Calculated properties

With DFT-r2SCAN, we obtain for Mg5MnS6 [C2/m, #12] an electron effective mass of 2.20 electron masses. With r2SCAN+rVV10, we obtain for CuPuCl4 [C2/c] an electron effective mass of 7.40 electron masses. Calculations on C6H14N8O10S [C2/c] with r2SCAN+rVV10 yield an electron effective mass of 11.00 electron masses. Calculations on Bi2FeTiO6 [C2/c, #15] with r2SCAN+U yield an electron effective mass of 0.75 electron masses. Calculations on CdPH [Ama2] with DFT-r2SCAN yield an electron effective mass of 0.20 electron masses. With DFT-r2SCAN, we obtain for ZnSn3(P2O7)2 [P21/c, #14] an electron effective mass of 2.40 electron masses. Calculations on Mg30SnVO32 [P4/mmm, #123] with r2SCAN+U yield an electron effective mass of 0.62 electron masses. With r2SCAN+U, we obtain for Mg2FeRuO6 [R3, #146] an electron effective mass of 2.40 electron masses. With r2SCAN+rVV10, we obtain for CsPuGeS4 [P-1, #2] an electron effective mass of 13.00 electron masses. Calculations on K3Pu(PO4)2 [P21/m] with DFT-r2SCAN yield an electron effective mass of 23.00 electron masses. Calculations on weberite-type Pr3NbO7 with DFT-r2SCAN yield an electron effective mass of 2.80 electron masses. Calculations on VSe4 [C2/c, #15] with r2SCAN+rVV10 yield an electron effective mass of 0.49 electron masses.